Computed values

GAM gives W<sub>2</sub>CoRuCu<sub>3</sub>Ni (C2/m, monoclinic) a calculated energy band gap of 0.00 eV.
HSE03 predicts that Pt<sub>2</sub>NiCuAl<sub>6</sub>(11-20) (P3m1, trigonal) (film thickness 8.3 Å) has a calculated energy band gap of 0.00 eV.
HSE06 predicts that a slab cut parallel to the (001) plane of ScZnIn<sub>2</sub> (approximately 7 Å in thickness, {0001}-oriented with respect to the parent hexagonal axes) has a calculated energy band gap of 0.00 eV.
TPSS gives ZrSi (zirconium monosilicide) (C2/c, monoclinic) a calculated energy band gap of 0.00 eV. Measurements on ZrSi (B27, Pnma) find a band gap of 0 eV (metallic, no gap).
HSE06 gives the (101) surface of Ru2PtAl3 (P4/mmm) (8.6 Å film) a calculated energy band gap of 0.00 eV.
HSE06 gives PdNi<sub>2</sub>InSb (P3m1, trigonal) a calculated energy band gap of 0.00 eV.
LDA predicts that a slab cut parallel to the (001) plane of Mg<sub>2</sub>Zr<sub>2</sub>Zn (slab thickness of about 10 Å, indexed in the ordered cell, Mg atoms nearest the surface replaced with Hg) has a calculated energy band gap of 0.00 eV.
PBEsol+DMFT gives Cs<sub>2</sub>SrMnBr<sub>6</sub>(10-10) (P-3m1, trigonal) (film thickness 20.0 Å) a calculated energy band gap of 4.31 eV.
HSEsol gives CuAuSn(110) (F-43m, cubic) (film thickness 8.6 Å) a calculated energy band gap of 0.00 eV.
PBEsol predicts that LiCo<sub>6</sub>Ge<sub>6</sub>(10-11) (P6/mmm, hexagonal) (film thickness 7.5 Å) has a calculated energy band gap of 0.00 eV.
PBEsol predicts that PdCuZnAl (P4mm, tetragonal) has a calculated energy band gap of 0.00 eV.
r2SCAN0 gives Co<sub>3</sub>RhAs<sub>4</sub>P<sub>4</sub> (P1, triclinic) a calculated energy band gap of 1.45 eV.
r2SCAN gives a slab cut parallel to the (010) plane of Ga<sub>3</sub>Al<sub>2</sub>NP<sub>4</sub> (slab thickness of about 8 Å, indexed in the ordered cell, P atoms nearest the surface replaced with Sb) a calculated energy band gap of 1.25 eV.
SOGGA gives TiSiSb(100) (P4/nmm, tetragonal) (film thickness 5.4 Å) a calculated energy band gap of 0.00 eV.
HSE06 predicts that a slab cut parallel to the (001) plane of EuCrO<sub>3</sub> (thickness ≈ 8 Å, Se substituted for the outermost O) has a calculated energy band gap of 0.00 eV.
r2SCAN+D3(BJ) gives Al<sub>3</sub>PAsSb (C222<sub>1</sub>, orthorhombic) a calculated energy band gap of 1.54 eV.